DFT results

When a surface Zn atom (bonded to 3 O, and to O of the adsorbate; 1.3 Å below the adsorbate-free surface's top heavy atom; one of 2 alike) beside intact adsorbed CO2 on hydroxyl-covered wurtzite-type ZnO(0001) bearing 5.6 bridge-bonded OH groups per square nanometer (at a coverage of 0.92/nm²) is calculated with r2SCAN ΔSCF on r2SCAN+rVV10 geometries (remark: the slab has an unscreened polarization field; a bond of the surface opens), the ΔBE_final(Zn 2p3/2) vs. substrate peak is 0.17 eV.